First-principles data

compound, system, theory, remark, result
Si (silicon), "(B_Si + Vac_Si) complex, charge 0, Cs symmetry, local vibrational mode: the 2nd highest of 2", PBEsol at r²SCAN's lattice, -, harmonic wavenumber for a supercell of 64 lattice sites with single-k-point sampling 682 1/cm
amorphous SiO₂ surface model (OH coverage = 4.1 nm⁻²), "band of the Hf-N stretch of N bonded to two C and Hf (mixed with the rock of CH3 bonded to C; skeletal bend at N bonded to two C and Hf; the highest in wavenumber of 3 such; one mode per cell) at the reacting site after the step O-H* + Hf(NEtMe)4 → O-Hf(NEtMe)3* + HNEtMe, 1.5 nm² surface cell", rev-vdW-DF2, "such values missed their lab check in r2SCAN+rVV10; one small patch, and a learned potential made the glass; the product may have lower forms", ω_harm 562 1/cm
β-Si3N4(0001) with 6.0 NH2 and 6.0 NH per nm², "band of the antisymmetric deformation of CH3 bonded to N (mixed with the umbrella of CH3 bonded to N; 8 modes per cell) at the reacting site after the step N-H* + SiMe2(NMe2)2 → N-SiMe(NMe2)2* + CH4, 1.5 nm² cell", rev-vdW-DF2, such values missed their lab check in r2SCAN+rVV10; the product may have lower forms, intensity-weighted harmonic frequency ΣI_iω_i/ΣI_i 1446 1/cm
bare monoclinic HfO₂ (-111) slab, "band of the rock of CH3 bonded to N (the highest in wavenumber of 3 such; one mode per cell) at the reacting site after the step SiMe3(NMe2) → SiMe3* + NMe2*, 1.3 nm² surface cell", GGA-PBEsol, such values missed their lab check in r2SCAN+rVV10; the product may have lower forms, ω_harm 1156 1/cm